Compound  Space group  Case  Theory  Remark  Result  experimental value
tetragonal Mn3Ni  P-4m2, #115  -  r²SCAN  the magnetic order is undecided  magnetic moment per atom 0.00 μ_B/atom  -
MgGeP2  I-42d  -  r²SCAN  -  D_calc 2.99 g cm⁻³; energy relative to competing phases 4 meV/atom; E_coh per atom 3.49 eV atom⁻¹  MgGeP2 (sphalerite, F-43m): density 2.92 g/cm³ (298 K, X-ray)
YAlC  Cmcm  -  r2SCAN+D4  -  magnetic moment per atom 0.00 μ_B/atom  -
monoclinic Cu2ZnSiSe2S2  Pc, #7  -  HSE06  -  calculated bandgap energy 2.46 eV  -
HfTe  R-3m  (01-15) surface  r2SCAN+rVV10  -  work function Φ 4.26 eV  -
monoclinic Ba2LaRuO6  C2/m, #12  -  r²SCAN  -  D_calc 6.47 g cm⁻³; energy relative to competing phases -30 meV/atom; E_coh per atom 5.79 eV atom⁻¹  -
Ba4PtTi3O12  R-3m  -  PBEsol  -  bulk modulus K 137 GPa  -
Nb4MoC4  I4/m  (001) surface  the study of adsorption in HSE06+D4 (starting from r2SCAN's structures)  -  ΔE_O* (HSE06+D4) -1.02 eV; HSE06-D4 adsorption energy of OH -1.11 eV; oxygen adsorption energy minus OH adsorption energy from HSE06 with the D4 dispersion correction 0.09 eV  -
tetragonal CuHg2AlSe4  I-4, #82  -  r2SCAN+rVV10  -  magnetic moment per atom 0.00 μ_B/atom  -
(10-13) 1T-MoS2 surface  -  -  rev-vdW-DF2  perhaps lowered by a distortion  γ_surf 0.34 J/m2  -
(011) triclinic Ba4VN4 surface  P-1, #2  -  r²SCAN  -  γ_surf 0.35 J/m2  -
tetragonal ordered Cd0.2Zn0.8Se  I-4m2, #119  -  r2SCAN+rVV10  -  D_calc 5.43 g cm⁻³; energy relative to competing phases 9 meV/atom; E_coh per atom 2.96 eV atom⁻¹  -
AuCu3-type ScPd3  -  spin-unpolarized  r²SCAN  -  D_calc 9.64 g cm⁻³; E_coh per atom 4.95 eV atom⁻¹; density of states at the Fermi energy 0.592 per eV per atom  -
(010) monoclinic Cu2HgSiSeS3 surface  Cm, #8  -  the study of adsorption in HSE06 (starting from r2SCAN's structures)  at this coverage  HSE06-calculated hydrogen adsorption energy ΔE_H 0.47 eV  -
orthorhombic MgHg2Se2S  Cmc2_1, #36  -  the study of doping limits (r2SCAN+rVV10, against HSE06's band edges)  -  upper limit of the Fermi level under n-type doping, measured down from the CBM -0.45 eV; p-type pinning level E_pin − E_VBM 0.22 eV; min(n-type doping limit below CBM, p-type doping limit above VBM) -0.45 eV  -
(0001) Nb7Ni6 mu phase surface  -  -  RPA, on RPBE's structures  -  CO adsorption energy (RPA) -2.41 eV  -